Calculated properties

1. MnSn3O8 in #166, lattice parameters set to MnPt3O8 values: rev-vdW-DF2 average nearest-neighbor distance ⟨dNN⟩ 1.988 Å, mean distance between the tin site and the 6 closest atoms 2.082 Å
2. BaCaAl2O5 in Cm, on the lattice of SrCaAl2O5: PBEsol average nearest-neighbor distance ⟨dNN⟩ 1.938 Å, mean distance between the barium site and the 8 closest atoms 2.652 Å
3. W4Ru3Co in I4/mmm, on the lattice of Ta4Ru3Co: r2SCAN average nearest-neighbor distance ⟨dNN⟩ 2.612 Å, mean distance between the tungsten site and the 14 closest atoms 2.907 Å
4. CsInSe3 in #9, lattice parameters set to CsAlSe3 values: HSE06 average nearest-neighbor distance ⟨dNN⟩ 2.669 Å, mean distance between the indium site and the 4 closest atoms 2.575 Å
5. Ti2W3O12 in Pbcn, on the lattice of In2W3O12: r2SCAN average nearest-neighbor distance ⟨dNN⟩ 1.811 Å, mean distance between the titanium site and the 6 closest atoms 2.063 Å
6. RbMg4Sb3 in #123, under uniaxial strain of +1% in the [001] direction, other dimensions fixed: HSE06 average nearest-neighbor distance ⟨dNN⟩ 2.996 Å, smallest first-neighbour distance of antimony 2.820 Å, distance from Sb to its farthest first-shell neighbor 2.986 Å
7. CdTiO3 in P-1, on the lattice of CuTiO3: PBEsol average nearest-neighbor distance ⟨dNN⟩ 1.892 Å, mean distance between the cadmium site and the 4 closest atoms 2.137 Å
8. MgZnHg4S2Se4 in #8, lattice parameters set to ZnCdHg4S2Se4 values: HSE06 average nearest-neighbor distance ⟨dNN⟩ 2.514 Å, mean distance between the magnesium site and the 4 closest atoms 2.531 Å
9. CdPd5Zn2 in #139, lattice parameters set to CdAg5Zn2 values: r2SCAN average nearest-neighbor distance ⟨dNN⟩ 2.803 Å, mean distance between the palladium site and the 14 closest atoms 2.988 Å
10. Sc4BSb2 in #139, (100) in-plane biaxial strain of -3%, no out-of-plane cell relaxation: r2SCAN average nearest-neighbor distance ⟨dNN⟩ 2.428 Å, smallest first-neighbour distance of boron 2.211 Å, distance from B to its farthest first-shell neighbor 2.301 Å
11. CuAsSe4 in #12, shear strain of +3.6% between the [100] and [010] directions: PBEsol average nearest-neighbor distance ⟨dNN⟩ 2.501 Å, smallest first-neighbour distance of copper 2.469 Å, distance from Cu to its farthest first-shell neighbor 2.617 Å
12. Sr3Mg4La in P4/mmm, on the lattice of Ba3Mg4La: r2SCAN average nearest-neighbor distance ⟨dNN⟩ 3.664 Å, mean distance between the strontium site and the 14 closest atoms 3.979 Å